Calculated properties

VTa₃O₁₀ (space group Amm2) by DFT (PBEsol) (remark: doubtful) → hole mass (harmonic mean over directions) 5.800 m_e
AlGa₂In₃P₆ (space group Cm), using the In₃Ga₂AlAs₆ cell parameters by r2SCAN meta-GGA → hole mass (harmonic mean over directions) 0.160 m_e
hafnium germanate (space group Cmmm) by DFT (PBE) → hole mass (harmonic mean over directions) 1.720 m_e
w-boron nitride, +3% [0001] uniaxial strain, lateral dimensions fixed by r2SCAN meta-GGA → hole mass (harmonic mean over directions) 0.662 m_e, energy relative to the unstrained cell 16.23 meV/atom, uniaxial stress, positive in tension 28.10 GPa
MgGe₂O₅ (space group Cmcm), at a pressure of 5 GPa by BLYP (remark: doubtful) → hole mass (harmonic mean over directions) 2.207 m_e
Hf₂ScKO₆ (space group Amm2) by DFT (PBE) → hole mass (harmonic mean over directions) 1.820 m_e
rutile tin dioxide, [001] axis strained uniaxially by +3% by DFT (PBEsol) (remark: doubtful) → hole mass (harmonic mean over directions) 1.388 m_e
wurtzite CdS (space group P63mc), +4.5% shear strain between [11-20] and [0001] by DFT (PBE) → hole mass (harmonic mean over directions) 0.342 m_e, energy relative to the unstrained cell 2.459 meV/atom, shear stress 0.671 GPa; vs expt.: unstrained CdS (P63mc): hole mass = 0.8 m_e (density-of-states)
B2AsSb (space group R3m), on the lattice of B2PSb by r2SCAN meta-GGA → hole mass (harmonic mean over directions) 0.218 m_e
rubidium bromide (space group Fm3̄m), using the RbI cell parameters by AM05 → hole mass (harmonic mean over directions) 2.167 m_e
ordered Sn₀.₄Si₀.₆C (space group Cm) by DFT (PBE) (remark: doubtful) → hole mass (harmonic mean over directions) 0.605 m_e
Ga2AlAs2Sb (space group Cm) by r2SCAN meta-GGA → hole mass (harmonic mean over directions) 0.129 m_e
Sn4SSe3 (space group Pm) by rev-vdW-DF2 → hole mass (harmonic mean over directions) 0.467 m_e
Pb₂BeS₂Se (space group P3m1) by DFT (PBEsol) → hole mass (harmonic mean over directions) 0.581 m_e
Zn₅CdS₆ (space group P3m1) by r2SCAN meta-GGA → hole mass (harmonic mean over directions) 0.623 m_e
AuAsF4 (space group Cmmm) by DFT (PBE) (remark: doubtful) → hole mass (harmonic mean over directions) 0.906 m_e
BiRb₆As (space group P4/mmm), at a pressure of 6 GPa by DFT (PBE) (remark: doubtful) → hole mass (harmonic mean over directions) 0.790 m_e
Na2WO4 (space group Fd-3m), +0.8% biaxial strain in the (001) plane by DFT (PBEsol) → hole mass (harmonic mean over directions) 4.190 m_e, energy relative to the unstrained cell 0.616 meV/atom, mean in-plane stress, positive in tension 0.900 GPa
GeHf₂O₆ (space group C2) by DFT (PBE) (remark: doubtful) → hole mass (harmonic mean over directions) 3.270 m_e
lutetium niobate (space group P4̄m2) by vdW-DF2 → hole mass (harmonic mean over directions) 1.459 m_e
ordered Hf₀.₇₅Zr₀.₂₅Se₂ (space group P1̄) by r²SCAN+rVV10 → hole mass (harmonic mean over directions) 0.321 m_e
InGa3Al2N6 (space group P3m1), +2.25% biaxial strain in the (0001) plane by PBE+D3 → hole mass (harmonic mean over directions) 0.720 m_e
YScGa2N4 (space group Cm) by r2SCAN meta-GGA (remark: doubtful) → hole mass (harmonic mean over directions) 0.571 m_e
PbZrBa₂O₆ (space group P4/mmm), biaxially strained by +2.4% in the (001) plane, cell otherwise fixed by rSCAN (remark: doubtful) → hole mass (harmonic mean over directions) 1.574 m_e
ordered Ba₀.₅Sr₀.₅TiO₃ (space group Pm), at a pressure of 1.5 GPa by vdW-DF-C09 (remark: doubtful) → hole mass (harmonic mean over directions) 1.119 m_e
ordered Ga₁.₅Al₀.₅O₃ (space group Cm), +1.6% biaxial strain parallel to (001) by DFT (PBEsol) (remark: doubtful) → hole mass (harmonic mean over directions) 1.619 m_e
Cs4Au6S5 (space group P31m), +1.5% biaxial strain in the (0001) plane by PBEsol+D3(BJ) (remark: doubtful: it relaxed to a cell whose proportions differ from the given one's by over 8%) → hole mass (harmonic mean over directions) 1.524 m_e, energy relative to the unstrained cell 1.586 meV/atom, mean in-plane stress, positive in tension 0.611 GPa
ordered Sc₁.₅Al₁.₅YN₄ (space group Cm), using the Sc₃In₂Al₃N₈ cell parameters by r2SCAN meta-GGA → hole mass (harmonic mean over directions) 0.479 m_e
orthorhombic zinc silicon nitride by DFT (PBEsol) → hole mass (harmonic mean over directions) 1.185 m_e
HfSn5N8 (space group I-4) by DFT (PBE) → hole mass (harmonic mean over directions) 0.428 m_e
B6N5As (space group R32) by rev-vdW-DF2 → hole mass (harmonic mean over directions) 0.436 m_e
Ca₂PF (space group P3̄m1) by DFT (PBE) (remark: doubtful) → hole mass (harmonic mean over directions) 0.534 m_e